Computed values

We ran RPBE on a single Au adatom at a B step (with a triangular microfacet) of Hf(0001) (remark: the same calculation in r2SCAN+rVV10 missed its lab check on barriers; the program warned about an electronic state) and found that its descent saddle-point energy for the hop mechanism, relative to the upper-edge adsorption site is 0.543 eV and its EES (hopping), descent saddle relative to terrace saddle is 0.412 eV.